Simulation summary

crystal & space group & case & theory & calculated lowest direct bandgap [eV] \\
\hline
SrTiSi2O7 & Cmcm & +1.5% uniaxial strain along [001], other dimensions held & GW (G₀W₀@HSE06) & 7.371 \\
scandium hafnium oxide Sc₂Hf₂O₇ & #227 & - & DD-RSH-CAM & 4.777 \\
AcGaF6 & R-3m & at 12 GPa & r2SCAN50 & 13.45 \\
Bi₃SbSe₂Te₄ & #160 & -1.5% uniaxial strain along [1-100] & rVV10 & 0.280 \\
Li2TlGaTe4 & I-4 & -1% uniaxial strain along [001] & PBEsol+D3 & 1.077 \\
HBr phase III & - & at 1.5 GPa & GLLB-SC & 7.619 \\
InBiO4 & P2/c & - & HSE & 1.286 \\
cadmium lead zinc selenide CdPb₂Zn₂Se₅ & #160 & on the lattice of CdHg2Zn2Se5 & HISS+SOC & 1.608 \\